DFT results

Task: estimate the HSE result for a hafnium-on-titanium substitution in TiBi4 in C2/c (1 in every 6 substituted).
Answer: density of states within about 0.4 eV of the Fermi level 0.502 states/eV per atom